Simulation summary

According to PBE, cubic Cd3IrK (Pm-3m) has a mass density of 6.39 g/cm3, a decomposition energy (negative if stable) of 56 meV per atom, an energy of cohesion of 2.11 eV atom⁻¹ and a DOS(EF) of 0.29 per eV per atom.
At the HSE06 level, Cs2NiSbAs (Amm2) shows a calculated direct band gap of 1.59 eV.